r²SCAN predicts that YScNiIr (F-43m) has a real part of the dielectric constant at a wavelength of 633 nm of -3.5 and an ε<sub>2</sub> at 633 nm of 9.9.
r²SCAN predicts that SrAu<sub>2</sub>Ge<sub>2</sub> (I4/mmm) has a real part of the dielectric constant at a wavelength of 633 nm of 6.1 and an ε<sub>2</sub> at 633 nm of 12.